Calculated properties

| Formula | Space group | Case | Theory | Remark | Result |
|---|---|---|---|---|---|
| (2×1) Si0.5Ge0.5(100) with one hydrogen atom chemisorbed on each atom of the surface dimers | - | etch step (*Ge)(*GeH)(*Si)SiH + HCl(g) → (*Ge)(*GeH)SiHCl + *SiH (HCl breaking the Si-Si back bond), at the Si that starts bonded to H at 1.49, Si at 2.36, Ge at 2.40 and Ge at 2.45 Å, whose 2.36 Å bond breaks, 1.22 nm² cell | HSE06-D3(BJ)//r2SCAN+rVV10 | not checked against measurements; one random arrangement of the alloy | adsorption energy of the pre-reaction complex (negative if exothermic) -0.23 eV; reaction energy from separated reactants to product -0.30 eV |
| aluminium | Fm-3m, No. 225 | freestanding 3.91-nm-thick (111)-oriented thin film, 17 atomic layers, 300 K, current along [1-21] | RPBE on rescaled r2SCAN geometries | not checked against measurements | conductance per unit width in the ballistic limit 62.5 G₀/nm; ballistic conductance per unit area 1.21 ×10¹⁵ S/m²; ratio of ballistic conductance per cross-sectional area to that of the bulk 0.819; σ/σ_bulk in the constant relaxation time approximation with τ = τ_bulk 0.672 |
| zinc-blende cadmium monosulfide | F-43m, No. 216 | O on the S site, with the pure elements as reservoirs | rev-vdW-DF2 with HSE06 band edges | not checked against measurements | defect formation energy E^f for a mid-gap Fermi level -0.51 eV; most stable charge state with the Fermi level at midgap 0.00 e |
| titanium diboride | P6/mmm, No. 191 | migration of the Ti vacancy, self-diffusion | r²SCAN | - | relaxation volume Ω_rel of the lowest-energy state -1.8 Å3; relaxation volume at the saddle point 4.3 Å3 |
| gas-phase reaction SnMe3(vinyl) → SnHMe3 + C2H2 | - | - | transition-state theory on ωB97M(2)//PBE0-D3(BJ) | not checked against measurements | common logarithm of the unimolecular rate coefficient in the high-pressure limit (s⁻¹), 200 °C -24.0; common logarithm of the unimolecular rate coefficient in the high-pressure limit (s⁻¹), 300 °C -17.4; common logarithm of the unimolecular rate coefficient in the high-pressure limit (s⁻¹), 400 °C -12.8 |
| amorphous Si3N4 with 4.3×10¹⁴ cm⁻² NH2 and 4.3×10¹⁴ cm⁻² NH | - | reaction [C2H3O2]* + Ti(NMe2)4 → NMe2* + [C2H3O2]Ti(NMe2)3 (Ti(NMe2)4 = tetrakis(dimethylamido)titanium) at a full inhibitor layer of acetic acid (bound by AcOH + NH2* → C2H3O2* + NH3; 4.3 per nm²), less one molecule per cell,, 1.16 nm² cell, gas at 10 Pa | transition-state theory on ωB97M-V//r2SCAN+rVV10 | not checked against measurements; its edge-sharing tetrahedra may be unusually reactive; one patch of a glass that a learned potential made; the slab has a lower form; with estimated vibrations | log k (base 10, k in s⁻¹) for the surface reaction from the adsorbed state at 250 °C -15.2 |
| 4H-carborundum | - | O–vacancy defect pair (O_{i}–V_{Si}), 4H polytype, charge -1, spin 1/2, on the hexagonal site of Si, about Cs symmetry, nucleus: C with 4 Si at 1.88 to 1.90 Å, 2.87 Å from the atom with the most spin | HSE06 | - | principal ¹³C hyperfine coupling constant of smallest magnitude 9.86 MHz; ¹³C hyperfine principal value A2 (intermediate in magnitude) 10.1 MHz; largest-magnitude principal component of the carbon-13 HFC tensor 18.4 MHz; core contribution to A_iso(¹³C) -2.48 MHz |
| unsupported (001) nanosheet comprising 6 cationic layers of m-HfO2 (P21/c) | - | with 3 H2O taken up on each face per 26 Å² cell | r2SCAN+rVV10 | not checked against measurements | (d_1,2 − d_bulk)/d_bulk for cation planes numbered from the surface (mean over both sides of the slab) 0.8 %; (d_2,3 − d_bulk)/d_bulk for cation planes numbered from the surface (mean over both sides of the slab) 0.1 %; (d_3,4 − d_bulk)/d_bulk for cation planes numbered from the surface (mean over both sides of the slab) 0.2 % |
| Si(100)-(2×1), with one Br on each dimer atom | - | etch step (*Si)2(*SiBr)SiBr + Br2(g) → (*Si)(*SiBr)SiBr2 + *SiBr (Br2 breaking the Si-Si back bond), 1.18 nm² cell | transition-state theory on r2SCAN+rVV10 | this method missed its lab check on barriers; a lower path may exist | log10 of the rate per empty site in s⁻¹ for gas-phase reactant at 1 Torr crossing the barrier at 25 °C -29.7; log10 of the rate per empty site in s⁻¹ for gas-phase reactant at 1 Torr crossing the barrier at 250 °C -16.1; log10 of the rate per empty site in s⁻¹ for gas-phase reactant at 1 Torr crossing the barrier at 600 °C -8.7; base-10 logarithm of the forward rate constant in s⁻¹ at 25 °C, with the adsorbed state as the initial state -22.9; base-10 logarithm of the forward rate constant in s⁻¹ at 250 °C, with the adsorbed state as the initial state -7.9; base-10 logarithm of the forward rate constant in s⁻¹ at 600 °C, with the adsorbed state as the initial state 0.1 |
| the reaction SiH3F* → SiH2F* + H* on Si-terminated NbSi2(10-12) | - | - | r2SCAN+rVV10//rev-vdW-DF2 | not checked against measurements | reaction energy with each species adsorbed separately -0.41 eV |
| bare NiSi(010), in the setting Pnma, whose b is the shortest axis | - | surface Ni atom (bonded to 4 Si, and to N of the adsorbate; level with the adsorbate-free surface's top heavy atom) beside reacted NF3 (split into N (on Ni and Si) and 3 × F (on Si)), coverage 0.89 per nm² | r2SCAN on r2SCAN+rVV10 geometries | the thin slab distorts; the surface is metastable, as it has a lower form; other products may be lower | ground-state Bader charge of Ni -0.10 e; Bader charge on Ni in the core-hole state, including the charge of the hole 0.20 e |
| GaCl⁻ + O dissociation channel of electron attachment to an isolated GaOCl molecule | - | - | B2GP-PLYP-D3(BJ)//ωB97X-D3(BJ) | not checked against measurements | Eth (thermochemical, 0 K) 2.98 eV |
| Ir(CH3NC(CH3)NCH2)(CO)2(ad) → Ir(CO)2(ad) + CH3NC(CH3)NCH2(ad) on IrAl(110) (Al/Ir termination) | - | - | optB88-vdW//rev-vdW-DF2 | this method puts whole depositions too far uphill | reaction energy with each species adsorbed separately -0.78 eV |
| the aqueous cleavage of the Hf-N bond of Hf(OH)3-NH2 (a cluster model of the oxidised surface of a nitride of Hf) by H2O2 (keeping its O-O bond) | - | 3 further explicit waters, etchant at 1 mol/L, a path on which the metal first binds the new group | ωB97M-V/C-PCM//B3LYP-D4 | this method missed its lab check; includes the metal's uptake of water; the metal may hold too few waters | third-intermediate free energy relative to infinitely separated reactants (non-water ligand added to the metal, bond still intact, T = 25 °C) -171.7 kJ/mol; ΔG(TS4) vs. separated reactants (Hf–N cleavage, 25 °C) -118.7 kJ/mol; Gibbs free energy of the product complex relative to the separated reactants at 25 °C -158.2 kJ/mol |
| trivalent Si center back-bonded to two N atoms and one O atom near the Si(001)/Si2N2O interface | - | 3.4 Å into the amorphous Si2N2O from interface 2, total charge 0, reaction: Si• + H2 → Si-H + H | LC-ωPBE | one path at one site in one model; the released atom ends up bonded, not free; an end point may not be fully relaxed; not checked against measurements | energy of the initial state with respect to the neutral dangling bond plus free H2 0.35 eV; energy at the top of the minimum-energy path relative to the unreacted neutral dangling bond and isolated H2 1.21 eV; reaction energy at infinite separation of reactants and products 0.77 eV |
| rutile SnO2 | P42/mnm | Se on O's site | r²SCAN | this charge state isn't settled | QTAIM charge of the Se atom with the defect in the +6 charge state 2.03 e; QTAIM charge of the Se atom with the defect in the +4 charge state 1.08 e; QTAIM charge of the Se atom with the defect in the +1 charge state -0.39 e; QTAIM charge of the Se atom with the defect in the 0 charge state -0.73 e |